Computed values

According to rev-vdW-DF2, Si2Cl6 adsorbed on Si-terminated tetragonal MoSi2(112) precovered with 1.8 C6H6 per nm² (1.65 nm² cell) has a longest Cl–Si bond in the adsorbed species of 2.06 angstrom and a d_Si–Si of the adsorbed species of 2.34 angstrom.
At the rev-vdW-DF2 level, SiCl₄ adsorbed on Ni-terminated δ-Ni₂Si(100) (axes b < a < c) precovered with 15.3 Si per nm² (1.05 nm² surface supercell) shows a longest Cl–Si bond in the adsorbed species of 2.04 angstrom.